BN, sheet, -0.75% biaxial strain in its plane by PBE → ionisation energy 5.79 eV
Sb₂SeTe₂, ultrathin sheet by PBEsol (remark: doubtful) → ionisation energy 4.93 eV
In₂Ga₂SeSTe₂, ultrathin sheet by PBE (remark: doubtful) → ionisation energy 5.42 eV
TiSnS₄, ultrathin sheet by r2SCAN → ionisation energy 6.74 eV
BiSbTe₂Se, ultrathin sheet by r²SCAN+D3(BJ)-ATM (remark: doubtful) → ionisation energy 5.75 eV
PbO, ultrathin sheet by r2SCAN → ionisation energy 4.79 eV
CdSn5O6, sheet, on the lattice of MgSn5O6 by HSE06@PBE (remark: doubtful) → ionisation energy 5.59 eV
WMoS4, sheet by HSE06 → ionisation energy 6.28 eV
GaTe, ultrathin sheet, -1% in-plane biaxial strain by PBEsol → ionisation energy 5.36 eV
WS₂, ultrathin sheet, -1.5% in-plane biaxial strain by HSE06 → ionisation energy 6.01 eV
Sn4S5Se3, sheet by PBEsol (remark: doubtful) → ionisation energy 6.11 eV
Sn₃SeS₅, ultrathin sheet by HSE06@PBE (remark: doubtful) → ionisation energy 7.03 eV
GeS2, sheet, +3% uniaxial strain in its plane, at right angles to a shortest lattice vector by vdW-DF-cx → ionisation energy 5.35 eV
HfSTe, ultrathin sheet, +1% in-plane biaxial strain by r2SCAN (remark: doubtful) → ionisation energy 4.98 eV
SnPt₄Se₁₀, ultrathin sheet, +2% in-plane biaxial strain by PBE → ionisation energy 5.55 eV
ordered GaSe₀.₂₅S₀.₇₅, ultrathin sheet, uniaxial strain of +0.8% in the sheet plane, transverse to the shortest primitive vector by LDA (remark: doubtful) → ionisation energy 6.38 eV